DFT results

Ir4SbAs3Te4 (P1) by MACE-MPA-0 (machine-learned potential) => bulk modulus 129 GPa
Rb$_{2}$MgFeH$_{6}$ (P$\bar{3}$m1) by GGA-PBEsol => bulk modulus 22 GPa
Ba2PdSn6 (P-3m1) by GGA-PBEsol => bulk modulus 44 GPa
Ca$_{2}$Sc$_{2}$Sb$_{2}$P (I4/mmm) by MACE-MPA-0 (machine-learned potential) => bulk modulus 52 GPa
Cu$_{2}$MoWO$_{7}$ (P$\bar{1}$) by GGA-PBEsol => bulk modulus 76 GPa
CdHg$_{4}$Te$_{5}$ (Imm2) by Stillinger-Weber (force field) => bulk modulus 42 GPa
Nb$_{6}$Cu$_{7}$ (R$\bar{3}$m) by PET-MAD-S 1.6 (machine-learned potential) => bulk modulus 162 GPa
Ge$_{2}$Bi$_{2}$S$_{5}$ (P$\bar{3}$m1) by rVV10 => bulk modulus 44 GPa
HgZn$_{2}$SeTe$_{2}$ (Pm) by PET-OMAD-S (machine-learned potential) => bulk modulus 49 GPa
Pb2InGa3O8 (R-3m) by MACE-MPA-0+D3(BJ) (machine-learned potential) => bulk modulus 109 GPa
Mg4ScSe5 (I4/mmm) by PET-OMat-S (machine-learned potential) => bulk modulus 63 GPa
Sr$_{2}$Zn$_{6}$In (P$\bar{3}$m1) by GGA-PBEsol => bulk modulus 52 GPa